{"formula": "SnMgAg2Se4", "sg": "I-42m", "xc": "r2SCAN+rVV10 shifted to the HSE06 gap", "calculated onset–gap separation (E_onset − E_gap) [eV]": 0.02, "absorption threshold for vertical transitions at α = 10 μm⁻¹ [eV]": 2.13, "direct absorption coefficient at 589 nm [per μm]": 9.3, "ideal solar conversion efficiency of a 0.5 micron thick PV cell without phonon-assisted absorption [%]": 30.3}